DFT results

Within r²SCAN+rVV10, hexagonal La(0001) covered by cubic HfN(100) is found to have a work of separation of 2.03 J/m², a shortest distance across of 2.75 Å and a contact potential of -1.16 eV.
Within r²SCAN+rVV10, cubic La$_2$Zr$_2$O$_7$(110) covered by cubic ZnS(110) is found to have a work of separation of 0.77 J/m², a shortest distance across of 1.97 Å and an interface dipole of 1.63 eV.
monoclinic As$_2$Te$_3$(100) covered by hexagonal Hf(10$\bar{1}$0) was studied in r²SCAN+rVV10 (remark: this method failed a lab check: work of separation), where its work of separation equals 2.83 J/m².
Within r²SCAN+rVV10, tetragonal TaRu(101) covered by cubic ZrIr$_3$(100) is found to have a work of separation of 5.78 J/m², a shortest distance across of 2.43 Å and a contact potential of 0.47 eV.